SrGeIrO₆ (P3̄1c) by r²SCAN and HSE06 => highest polar longitudinal frequency 716 cm-1
Pb3O4 (P42/mbc), at 300 K by r2SCAN meta-GGA => lattice thermal conductivity 1.6 W/(m K), isotopically pure lattice thermal conductivity 1.6 W/(m K), lattice thermal conductivity in 100 nm grains 1.3 W/(m K), lattice thermal diffusivity 0.86 mm²/s, isochoric heat capacity 1.89 MJ/(m³ K), heat capacity weighted anharmonic linewidth percent of frequency 4.3
RbMgAuSe₂ (Cmme), calculated at 300 K by r²SCAN+rVV10 => lattice thermal conductivity 0.65 W/(m K), isotopically pure lattice thermal conductivity 0.67 W/(m K), lattice thermal conductivity in 100 nm grains 0.59 W/(m K), lattice thermal diffusivity 0.46 mm²/s, isochoric heat capacity 1.43 MJ/(m³ K), heat capacity weighted anharmonic linewidth percent of frequency 6.5
Sr₂SnO₄ (P4₂/ncm), Sn 3d, reference: white tin, in space group 141 by r2SCAN meta-GGA => binding energy from the valence band top 484.09 eV, binding energy shift -0.81 eV, initial state part of the shift -2.65 eV, screening part of the shift 1.84 eV
Bi2SbSe3 (P-3m1) by r²SCAN+rVV10 => mean on site force constant (Bi) 81 N/m, mean on site force constant (Sb) 109 N/m, mean on site force constant (Se) 71 N/m
Sb₂O(SO₄)₂ (P4₁2₁2) by r2SCAN meta-GGA => vibrational free energy (50 K) 85 meV/atom, vibrational free energy (100 K) 82 meV/atom, vibrational free energy (200 K) 70 meV/atom, vibrational free energy (298 K) 51 meV/atom, vibrational free energy (600 K) -38 meV/atom, vibrational free energy (1000 K) -209 meV/atom
Ba₂Sr₂BiSbO (I4mm), calculated at 300 K by r²SCAN+rVV10 => median speed (heat carriers along the worst direction) 1.5 km/s, median lifetime (heat carriers along the worst direction) 23 ps
Cs₃MnI₅ (I4/mcm) by r²SCAN+U+rVV10 => rms displacement along one axis at 298 K (Cs) 0.191 Å, rms displacement along one axis at 298 K (Mn) 0.173 Å, rms displacement along one axis at 298 K (I) 0.197 Å
Li₂CaTa₂O₇ (Cmcm), free holes by r²SCAN + spin-orbit coupling (remark: The holes are so heavy that they may hop rather than move in bands, which the calculation assumes) => highest power factor over relaxation time (300 K) 15 ×10¹⁰ W/(m K² s), highest power factor over relaxation time (600 K) 24 ×10¹⁰ W/(m K² s), highest power factor over relaxation time (900 K) 27 ×10¹⁰ W/(m K² s)
RhPS (Pca2₁) by r2SCAN meta-GGA => electron Frohlich coupling 0.122, electron polaron binding 5.7 meV, electron polaron mass 0.49 m_e, mean longitudinal polar phonon 47 meV
CdGaSbTe (R3m) by r²SCAN+rVV10 => mean on site force constant (Cd) 86 N/m, mean on site force constant (Ga) 118 N/m, mean on site force constant (Sb) 136 N/m, mean on site force constant (Te) 116 N/m
SrIr₂Ge₂ (I4/mmm) by r²SCAN + spin-orbit coupling (remark: The undoped crystal's own electrons and holes change the coefficient by 10 μV/K or more up to 10²¹ per cm³ at 300 K, up to 10²¹ at 600 K and up to 10²¹ at 900 K, and the second set's often at heavier doping and lower temperature too. Those values, of which some even have their sign reversed, hang on the overlap, and on giving electrons and holes the same relaxation time. HSE06 gives these bands no gap) => undoped carriers of each sign (300 K) 3.7e+21 per cm³, undoped carriers of each sign (600 K) 3.7e+21 per cm³, undoped carriers of each sign (900 K) 3.8e+21 per cm³
K₂LaCl₅ (Pnma) by r²SCAN+rVV10 => rms displacement along one axis at 0 K (K) 0.066 Å, rms displacement along one axis at 0 K (La) 0.040 Å, rms displacement along one axis at 0 K (Cl) 0.063 Å
SrSb₂O₆ (P6₃/mcm), calculated at 600 K by r2SCAN meta-GGA => cubic forces at classical thermal displacements percent of harmonic 19, four phonon percent of heat carrying phonons scattering 8, tunnelling percent of conductivity 7
Sr₃VN₃ (Cmcm), calculated at 600 K by r2SCAN meta-GGA => cubic forces at classical thermal displacements percent of harmonic 22, four phonon percent of heat carrying phonons scattering 19, tunnelling percent of conductivity 15
SrZn₂As₂ (P3̄m1) by r2SCAN meta-GGA => band edge's slope at 300 K (conduction edge at a fixed lattice) -0.06 meV/K, band edge's zero point shift (conduction edge at a fixed lattice) -20 meV, band edge's shift at 300 K (conduction edge at a fixed lattice) -32 meV
BiMg₂InO₆ (R3) by r2SCAN meta-GGA => band edge's slope at 300 K (conduction edge at a fixed lattice) -0.20 meV/K, band edge's zero point shift (conduction edge at a fixed lattice) -115 meV, band edge's shift at 300 K (conduction edge at a fixed lattice) -144 meV
YAgTe₂ (P4̄2₁m), free holes by r²SCAN + spin-orbit coupling (remark: The undoped crystal's own electrons and holes change the coefficient by 10 μV/K or more up to 10¹⁸ per cm³ at 900 K, and the second set's often at heavier doping and lower temperature too. Those values hang on the gap, and on giving electrons and holes the same relaxation time. r2SCAN usually makes a gap too narrow. HSE06 gives these bands a gap of 1.38 eV) => highest power factor over relaxation time (300 K) 6.1 ×10¹⁰ W/(m K² s), highest power factor over relaxation time (600 K) 23 ×10¹⁰ W/(m K² s), highest power factor over relaxation time (900 K) 47 ×10¹⁰ W/(m K² s)
Sr₃P₁₄ (P2₁/c) by r2SCAN meta-GGA => electronic permittivity 7.12, ionic permittivity 6.15, refractive index 2.67, birefringence 0.154, reflectance below the gap 0.207, electronic polarisability 64.9 Å³ per formula unit
AgPtF₆ (P1̄), calculated at 300 K by r2SCAN meta-GGA => lattice thermal conductivity 1.7 W/(m K), isotopically pure lattice thermal conductivity 1.7 W/(m K), lattice thermal conductivity in 100 nm grains 1.5 W/(m K), lattice thermal diffusivity 0.68 mm²/s, isochoric heat capacity 2.54 MJ/(m³ K), heat capacity weighted anharmonic linewidth percent of frequency 4.9
hexagonal La₂O₃, calculated at 300 K by r2SCAN meta-GGA => cubic forces at classical thermal displacements percent of harmonic 15, four phonon percent of heat carrying phonons scattering 16, tunnelling percent of conductivity 7
ordered Cd₀.₂₅Zn₀.₇₅O (Pmn2₁) by r2SCAN meta-GGA => mean longitudinal polar phonon 64 meV
BaFeF5 (P21/c) by r²SCAN+U and HSE06 => static dielectric constant 8
LiGaSiO₄ (R3) by r2SCAN meta-GGA => highest polar longitudinal frequency 1054 cm-1
YMgZn (P6̄2m) by r2SCAN meta-GGA => resistivity at 300 K 46 μΩ cm
NASICON-type Ti₂(PO₄)₃ by r2SCAN meta-GGA => rms displacement along one axis at 0 K (Ti) 0.042 Å, rms displacement along one axis at 0 K (P) 0.041 Å, rms displacement along one axis at 0 K (O) 0.064 Å
BaMg(SO4)2 (R-3) by r2SCAN meta-GGA => isochoric specific heat at 298 K 0.552 J/(g K)
BaB₂Se₄ (Cccm) by r²SCAN+rVV10 and r²SCAN => strongest infrared line 528 cm-1, strongest infrared line's intensity 1664 km/mol, total infrared intensity 2541 km/mol, highest polar longitudinal frequency 623 cm-1
Mo₂C (Pnnm) by r2SCAN meta-GGA => phonon energy below which half of the resistivity at 77 K lies 19 meV
Rb₂(N₃)I (P4/mbm), electron transport by r²SCAN + spin-orbit coupling => Seebeck coefficient at 300 K (doping 1e+18 per cm³) -480 μV/K, Seebeck coefficient at 300 K (doping 1e+19 per cm³) -285 μV/K, Seebeck coefficient at 300 K (doping 1e+20 per cm³) -121 μV/K, Seebeck coefficient at 300 K (doping 1e+21 per cm³) -37 μV/K
arupite (Ni₃(PO₄)₂·8H₂O) by r²SCAN+U+rVV10 => nearest neighbours (H–O) 0.98 Å, nearest neighbours (P–O) 1.54 Å, nearest neighbours (Ni–O) 2.02 Å
ordered W₀.₇₅Mo₀.₂₅Te₂ (P6̄m2) by r²SCAN+rVV10 and r²SCAN => elastic constant (C11) 137 GPa, elastic constant (C12) 28.3 GPa, elastic constant (C13) 11.2 GPa, elastic constant (C33) 44.1 GPa, elastic constant (C44) 18.8 GPa